First-principles data

| crystal | space group | system | method | mean transverse strain [%] |
|---|---|---|---|---|
| trigonal AlAsGa$_2$P$_2$ | P3m1 | +1% uniaxial strain parallel to [1$\bar{1}$00] | PBEsol | -0.234 |
| gamma-InSe | - | -0.8% uniaxial strain parallel to [11$\bar{2}$0] | PBE+D3(BJ) | 0.216 |
| rhombohedral N$_8$Si$_3$Zr$_3$ | R3 | -0.5% uniaxial strain parallel to [0001] | PBE | 0.151 |
| WZ AlAs | - | +1.5% uniaxial strain parallel to [1$\bar{1}$00] | LDA | -0.376 |
| trigonal Ga$_4$Se$_3$Te | P3m1 | -1.5% uniaxial strain parallel to [1$\bar{1}$00] | PBE+D3(BJ) | 0.373 |
| hexagonal Al$_5$W | P6$_3$22 | +0.8% uniaxial strain parallel to [0001] | r2SCAN | -0.150 |
| tetragonal Al$_2$In$_2$KNa$_3$ | P$\bar{4}$m2 | +1% uniaxial strain parallel to [110] | PBEsol | -0.262 |
| rhombohedral CdFeOS | R3m | -0.5% uniaxial strain parallel to [0001] | PBEsol | 0.252 |
| dhcp Cu | - | +1% uniaxial strain parallel to [11$\bar{2}$0] | LDA | -0.360 |
| trigonal HfSe$_4$Ti | P$\bar{3}$m1 | +3% uniaxial strain parallel to [11$\bar{2}$0] | r²SCAN+D3(BJ) | -0.622 |
| trigonal HfSSe$_3$V | P3m1 | -2% uniaxial strain parallel to [11$\bar{2}$0] | PBE+D3(BJ) | 0.436 |
| InH2F | P4/mmm | -0.75% uniaxial strain along [001] | r2SCAN | 0.064 |
| dreyerite (BiO$_4$V) | - | +1.2% uniaxial strain parallel to [110] | PBE | -0.508 |
| trigonal C$_2$HfSi | P3m1 | -2% uniaxial strain parallel to [0001] | PBEsol | 0.690 |
| GeBi4Te7 | P-3m1 | -1.5% uniaxial strain along [1-100] | rVV10 | 0.479 |
| trigonal CsF$_6$RbZr | P$\bar{3}$m1 | +1.5% uniaxial strain parallel to [1$\bar{1}$00] | r2SCAN | -0.482 |